We ran r²SCAN on GdBiO3 (Cm) and found that its Bi 6p electron count per atom (filled states) is 1.5, its occupied Bi 6p band center relative to the valence band maximum is -2.72 eV, its O 2p electron count per atom (filled states) is 4.9 and its occupied O 2p band center relative to the valence band maximum is -1.66 eV.

We ran r²SCAN+U on cubic Ba₂FeScO₆ (Fm3̄m) and found that its elastic stiffness constant C11 is 266 GPa, its elastic stiffness constant C12 is 92.4 GPa and its elastic stiffness constant C44 is 106 GPa.